Computed values

formula	space group	case	theory	remark	minimum Pt–Pt distance at maximum stress among atoms that are neighbors in the unstrained crystal [Å]	maximum Pt-Pt distance at maximum stress among pairs that are neighbors at zero strain [Å]
cubic Pt	Fm-3m, no. 225	fully relaxed (110)[001] shear deformation	r²SCAN	a lower, probably false magnetic state was set aside; past the first instability in r2SCAN	2.7	2.99